Calculated properties

Mg7PbSe6Te2 in Amm2, orthorhombic / PET-OMat-S (machine-learned potential) / volume 30.3 Å³ per atom
PdAg2ZnAl4 in Amm2, orthorhombic, -1.6% (010) biaxial strain / WC / volume 15.6 Å³ per atom